{"compound": "individual Pt adatom at the Ru(0001) B-step with triangular microfacets", "method": "RPBE", "energy at the lower step edge relative to the terrace [eV]": -0.602}